First-principles data

formula & space group & case & method & remark & A$_{iso}$(⁴⁷Ti) [MHz] \\
\hline
rutile titanium dioxide & P4$_{2}$/mnm, No. 136 & pair made of the hydrogen interstitial and aluminum substituting for titanium (H$_{i}$–Al$_{Ti}$), charge -1, spin 1/2, about C1 symmetry, nucleus: Ti with 6 O at 1.97 to 2.04 Å, with the most spin & PBEsol on HSE06 geometries & hardly checked against measurements for such a metal; much of the isotropic part may be the PAW potential's error; the orbital term is left out, and may be large & 11.2 \\